First-principles data

Compound	Space group	System	Theory	Remark	Substitution energy [eV]
copper zinc silicon sulfide	Pc	Ga incorporated on the Si sublattice (GaSi), 1 in 4	PBEsol	-	0.36
Cd2ZnWO6	P2_1/c	Hg incorporated on the Zn sublattice (HgZn), 1 in 4	HSE06	-	3.32
Ta3B4	Immm	Ca incorporated on the Ta sublattice (CaTa) (7-fold site), 1 in 15	MACE-MPA-0 (machine-learned potential)	-	2.96
ilmenite cadmium metastannate	-	Rh incorporated on the Sn sublattice (RhSn), 1 in 8	r2SCAN	-	3.55
LaAlTe2	Pm	Bi incorporated on the Te sublattice (BiTe) (next to 1 Al), 1 in 12	PBEsol	-	1.71
WPt8	I4/mmm	Pd incorporated on the Pt sublattice (PdPt) (next to 10 Pt and 2 W), 1 in 24	GAM	doubtful: it includes the strain energy of another functional's geometry	0.10
PbCdSn2Se4	P2/m	I incorporated on the Se sublattice (ISe) (next to 1 Cd, 2 Pb and 3 Sn), 1 in 16	vdW-DF3-opt2	doubtful: it includes the strain energy of another functional's geometry	0.43
CsClF2	R-3m	I incorporated on the Cl sublattice (ICl), 1 in 8	PBEsol	-	-0.88
zinc blende indium arsenide	-	Au incorporated on the In sublattice (AuIn), 1 in 16	HSE06	doubtful	2.38
PdAu6Sn	P-6m2	Sb incorporated on the Sn sublattice (SbSn), 1 in 6	r2SCAN	-	0.47
B8 aluminum arsenide	-	Cl incorporated on the As sublattice (ClAs), 1 in 18	PBEsol	-	-1.00
Zr3Fe	Cmcm	Ru incorporated on the Fe sublattice (RuFe), 1 in 6	MS1	doubtful: it includes the strain energy of another functional's geometry	-0.79